Q: What does DFT-PBEsol give for one Sn adatom at the triangular-microfaceted B step of the Hf(0001) surface?
A: The first-neighbour Hf distance at the step foot is 2.92 Å and the magnitude of the Hirshfeld-partitioned spin moment at the step foot is 0.00 μB.